According to r²SCAN, monoclinic Ti-Nb-Zn compound Ti4NbZn (#12) has an elastic constant (C44) of 79.7 GPa, an elastic constant (C55) of 53.7 GPa, an elastic constant (C66) of 70.8 GPa, an elastic constant (C15) of 13.2 GPa, an elastic constant (C25) of 4.3 GPa and an elastic constant (C35) of -10.8 GPa.